Computed values

formula  space group  case  theory  volume [A^3/atom]
hexagonal YPd2Zn3  P6/mmm  -  DFT-HSE06  17
trigonal Na2IrF6  P-31m  under 2.5 GPa  DFT-PBEsol  13
tetragonal Mg2CdZn2Se5  I-4m2  -  PET-OMat-S (machine-learned potential)  26
rhombohedral SnGe3C6  R3m  -  DFT (LDA)  11